Compound & Case & Functional & Remark & Result \\
\hline
rearranged form of fluorinated α-Al2O3(1-102), with terminal F and bridging F, after adsorbing 4.9 HF per nm² & 1.22 nm² slab cell & r2SCAN+rVV10 & a rebuilt layer, which a real surface needn't reach; from a provisional projection & mean ICOHP of the intact back bonds to F, O before the modification (lifted surface Al bonded to 3 F of the added atoms) -5.11 eV; mean ICOHP of the intact back bonds to F, O after the modification (lifted surface Al bonded to 3 F of the added atoms) -5.48 eV \\
rearranged surface-fluorinated m-HfO₂(1̄11) slab bearing F, with HF adsorbed at an areal density of 0.8 nm⁻² & 1.31 nm² slab cell & r2SCAN+rVV10 & a rebuilt layer, which a real surface needn't reach; from a provisional projection & ⟨ICOHP⟩ before modification (intact back bonds to F and O, surface Hf receiving 1 added F) -4.27 eV; average ICOHP per intact back bond to F or O on the modified surface, for surface Hf coordinated by 1 added F -4.06 eV \\